Task: estimate the AM05+U result for CaMgTi₄O₈ in Amm2 (remark: doubtful: it includes the strain energy of another functional's geometry).
Answer: mixing energy relative to CaTi₂O₄ and MgTi₂O₄ in the Cmcm structure 11.02 meV per atom

Task: estimate the DFT (r2SCAN) result for sulfur substituting for fluorine in BaMgBiF in P4/nmm (1 in 8).
Answer: highest spin moment of any atom 0.108 μ_B

Q: What does DFT (r2SCAN) give for antimony substituting for selenium in 2H-TaSe₂ in P6₃/mmc (25% Sb)?
A: The DOS near EF (about ±0.4 eV) is 0.574 states/eV per atom.

Q: What does hybrid DFT (HSE06) give for the (10-10) surface of YbAuSb in P63mc (12.1 Å film) (remark: doubtful: it includes the strain energy of another functional's geometry)?
A: The γ_surf is 0.89 J/m^2.

Task: estimate the hybrid DFT (HSE06) result for tungsten substituting for niobium in LiSc₂NbO₆ in R3 (1 in 4) (remark: doubtful: differences from other cells or methods may come from unequal k-meshes, smearings or other settings).
Answer: highest spin moment of any atom 0.445 μ_B

Q: What does DFT (LDA) give for the (001) Y₂NiAl₄Si₂ surface in I4/mmm (9.5 Å film) (remark: doubtful: it includes the strain energy of another functional's geometry)?
A: The γ_surf is 1.36 J/m^2.

Q: What does DFT (r2SCAN) give for oxygen substituting for nitrogen (site 2 of 4) in HfZr₆N₇ in I4/mmm (7.14% O)?
A: The DOS near EF (about ±0.4 eV) is 0.331 states/eV per atom.

Q: What does DD-RSH-CAM give for Ca₉Te₂SeC₉ in P6̄2m?
A: The calculated E_gap is 2.01 eV.